Simulation summary

* Cu2TiF6 [P-31m]: PET-MAD-S 1.6+D3(BJ) (machine-learned potential) min. optical phonon freq. at Γ (imag. as negative) 46.48 cm⁻¹
* MgHg2Be2Se5 [I-4m2]: PET-OMAD-S (machine-learned potential) min. optical phonon freq. at Γ (imag. as negative) 16.59 cm⁻¹